DFT results

trivalent Si center back-bonded to two Si atoms and one O atom near the Si(001)/HfO2 interface, 0.4 Å into the Si from interface 1, the upper (001) face of Si against HfO2, total charge 0, reaction: Si• + NH3 → Si-NH2 + H by r2SCAN+rVV10 (remark: one path at one site in one model; the bonds that change differ from those named; the released atom ends up bonded, not free; the products have a lower arrangement; not checked against measurements) → final-state energy on the reaction path, measured from the unreacted neutral dangling bond and isolated NH3 -0.12 eV
SiO2/Si0.75Ge0.25(110) strained to Si, Si dangling bond (backed by three Si, a centre of the Pb family) near the interface, 0.9 Å into the Si0.75Ge0.25 from interface 1, total charge 0, reaction: Si• + NH3 → Si-NH2 + H by r2SCAN (remark: one path at one site in one model; the bonds that change differ from those named; the released atom ends up bonded, not free; the products have a lower arrangement; not checked against measurements) → final-state energy on the reaction path, measured from the unreacted neutral dangling bond and isolated NH3 0.52 eV